Simulation summary

| crystal | symmetry | case | functional | result |
|---|---|---|---|---|
| Nb2Co3Ge | P6_3/mmc | - | DFT (r2SCAN) | shear modulus 95 GPa; Young's modulus 246 GPa |
| BeInAl2AsSe4 | P1 | N on Se's site | r2SCAN+rVV10, against HSE06's band edges | N's acceptor level above the valence-band top 0.57 eV; defect's deepest level, from the nearer band edge 0.57 eV |